Calculated properties

Within HSE06+D3, monoclinic benzene (C₆H₆) [P2₁/c, No. 14] is found to have a minimum first-shell coordination distance d_min of C of 1.083 Å and a distance from C to its farthest first-shell neighbor of 1.083 Å.
Ge3Si4C3 [Cm] was studied in DFT-r2SCAN, where its minimum first-shell coordination distance d_min of C equals 1.897 Å and its distance from C to its farthest first-shell neighbor equals 2.053 Å.
Within r2SCAN+D3(BJ), C₂₆H₁₆O₂ [P2₁/c, No. 14] is found to have a minimum first-shell coordination distance d_min of C of 1.077 Å and a distance from C to its farthest first-shell neighbor of 1.445 Å.
C₁₄H₈S₆ [P2₁/c, No. 14] was studied in r2SCAN+D3(BJ), where its minimum first-shell coordination distance d_min of C equals 1.077 Å and its distance from C to its farthest first-shell neighbor equals 1.439 Å.
Within HSE06+D3, C₆H₈O₅ [P2/c, No. 13] is found to have a minimum first-shell coordination distance d_min of C of 1.081 Å and a distance from C to its farthest first-shell neighbor of 1.391 Å.
C₂N₄O₄Te₃ [C2/c, No. 15] was studied in HSE06+D3, where its minimum first-shell coordination distance d_min of C equals 1.372 Å and its distance from C to its farthest first-shell neighbor equals 1.443 Å.
C₃₈H₂₂ [P2₁/c, No. 14] was studied in HSE06+D3, where its minimum first-shell coordination distance d_min of C equals 1.081 Å and its distance from C to its farthest first-shell neighbor equals 1.427 Å.
C₈H₆Se₂ [P2₁/c, No. 14] was studied in r2SCAN+D3(BJ), where its minimum first-shell coordination distance d_min of C equals 1.078 Å and its distance from C to its farthest first-shell neighbor equals 1.432 Å.
Within HSE06+D3, C18H8N4O2 [C2/m] is found to have a minimum first-shell coordination distance d_min of C of 1.083 Å and a distance from C to its farthest first-shell neighbor of 1.480 Å.
Within HSE06+D3, C₆H₄Br₂S [P2₁/c, No. 14] is found to have a minimum first-shell coordination distance d_min of C of 1.079 Å and a distance from C to its farthest first-shell neighbor of 1.438 Å.
C3H5AuClN [P21/m] was studied in HSE06+D3, where its minimum first-shell coordination distance d_min of C equals 1.089 Å and its distance from C to its farthest first-shell neighbor equals 1.154 Å.
Within DFT-r2SCAN, C₅NbZr₅ [C2/m, No. 12] is found to have a minimum first-shell coordination distance d_min of C of 2.248 Å and a distance from C to its farthest first-shell neighbor of 2.365 Å.